First-principles data

Formula	Symmetry	Case	Method	Density of states within about 0.2 eV of the Fermi level [states/eV per atom]
MoRu7(11-20) slab	P-6m2, No. 187	6.8 Å slab	r2SCAN+SOC	1.278